* Al3RhRu3Ti (P4mm): SevenNet-0 (machine-learned potential) elastic constant C44 64.56 GPa, Poisson's ratio (Hill average) 0.360, longitudinal speed of sound in a polycrystal 6.043 km/s, transverse speed of sound in a polycrystal 2.828 km/s, elastic Debye temperature 394.5 K
* Ca2PtAu (P21/m), (100) surface, 10.8 Å film: PBEsol work function 2.6 eV
* cubic FeBaO3, point defect K_Ba, 1 out of 8: PBEsol+DMFT largest lasting moment of a d shell in the paramagnet 3.702 μB, largest instantaneous moment of a d shell 3.874 μB
* InAuSb2 (P3m1), (11-20) surface, 4.3 Å film: r2SCAN work function 5.0 eV